{"formula": "MoWO6", "sg": "P4/mmm", "xc": "r2SCAN", "bulk modulus [GPa]": 243}
{"formula": "B4 Ta3 V1", "sg": "Pm, no. 6", "xc": "PET-OMat-S (machine-learned potential)", "bulk modulus [GPa]": 277}